r2SCAN gives Tl2BaSn2Te4 [C2/m] (remark: without LO-TO splitting) a top optical phonon of 147 cm⁻¹.